| compound | space group | functional | G [GPa] | Young's modulus E [GPa] |
|---|---|---|---|---|
| Ca$_{4}$As$_{6}$O$_{19}$ | I23 | r2SCAN meta-GGA | 69 | 177 |
| LaMn$_{2}$Al$_{2}$B | P4/mmm | r2SCAN meta-GGA | 69 | 165 |